Al12AgNiRh2 [I4/mmm], pressurized to 8 GPa / GGA-PBE / density of states N(E) averaged over approximately EF ± 0.4 eV: 0.332 states/eV per atom
L10 PdMn [P4/mmm], +3.6% [100]/[001] shear strain / GGA-PBE (remark: doubtful: the run may have ended in a false, metastable or unconverged electronic or spin state) / density of states N(E) averaged over approximately EF ± 0.4 eV: 0.477 states/eV per atom